Simulation summary

* LaSi2TaO8 in I-4: LAK direction-averaged hole mass mh (harmonic mean) 1.270 m_e
* CdHgSe2 in P-4m2: DFT-r2SCAN ΔHf -0.5 eV per atom
* Ni3Ga4 in C2/m, on the lattice of Ni3Al4: WC density of states within about 0.2 eV of the Fermi energy 0.491 states/eV per atom
* Bi2TaNbO8 in Pm, -3% uniaxial strain along [100]: PBE0@PBE calculated electronic band gap 4.1 eV